According to r2SCAN meta-GGA, the Zn(i) defect in Ni4LaSi (Cmmm, no. 65) (remark: with one Ni atom pushed out of its site) has a single-Zn insertion potential of -0.91 V and a volume change on inserting one Zn atom of 10.8 Å3.
According to r2SCAN meta-GGA, the Zn(i) defect in Co7Fe9 (Pm-3m, no. 221) has a single-Zn insertion potential of -3.12 V, a volume change on inserting one Zn atom of 21.6 Å3 and a M_tot(host cell + one Zn atom) − M_tot(host cell) of -1.29 μ_B.